In2GaBBi2Sb2 in Pmm2 by GGA-PBEsol → bulk modulus 47 GPa
Ca2HgO3 in R-3m by MACE-MPA-0 (machine-learned potential) → bulk modulus 81 GPa
rhombohedral KLaTe2 in R3m by GGA-PBEsol → bulk modulus 26 GPa
BaMgHfSe4 in P4/nbm by GGA-PBEsol → bulk modulus 26 GPa
monoclinic Ba4RhAsBrCl in P2/m by PET-MAD-S 1.6 (machine-learned potential) → bulk modulus 28 GPa
hexagonal W4Ni3 in P6/mmm by GGA-PBEsol → bulk modulus 299 GPa
monoclinic CsRb3Pd2Te4 in C2 by PET-OMat-S (machine-learned potential) → bulk modulus 21 GPa
InGa2Al3P6 in P3m1 by PET-OMat-S (machine-learned potential) → bulk modulus 74 GPa
tetragonal YCuBC in P4/nmm by GGA-PBEsol → bulk modulus 149 GPa
CdTaN2 in P4/mmm by GGA-PBEsol → bulk modulus 253 GPa
monoclinic CaCdAl8O14 in C2 by MACE-MPA-0 (machine-learned potential) → bulk modulus 114 GPa
orthorhombic Au5Al in Cmmm by EAM (force field) → bulk modulus 144 GPa
rhombohedral LiRuBr6 in R-3 by GGA-PBEsol (remark: not the ground state; doubtful) → bulk modulus 26 GPa
orthorhombic NbWMo2 in Imm2 by GGA-PBEsol → bulk modulus 266 GPa
monoclinic AgSr2LaSe4 in P2/m by HISS → bulk modulus 50 GPa
monoclinic CaFeS2O8 in C2/m by MACE-MPA-0 (machine-learned potential) → bulk modulus 55 GPa